Calculated properties

| Crystal | System | Method | Remark | XPS chemical shift of Hf 4f7/2 from the substrate component [eV] | Hf 4f7/2 BE shift from the substrate line (initial-state part only) [eV] | Final-state (screening) contribution to the Hf 4f7/2 binding energy shift from the substrate line [eV] |
|---|---|---|---|---|---|---|
| fluorinated monoclinic HfO2(-111), with 18.3 F per nm² | Hf atom (bonded to 4 I, and to 2 F of the surface) of intact adsorbed HfI4, coverage 0.76 per nm² | r²SCAN ΔSCF on r²SCAN+rVV10 geometries | its lab check passed, but had no case like this; the surface is metastable, as it has a lower form; at best metastable, as a reacted form is lower; a bond of the surface opens; less sure for a transition metal in a compound | -0.80 | -0.42 | -0.38 |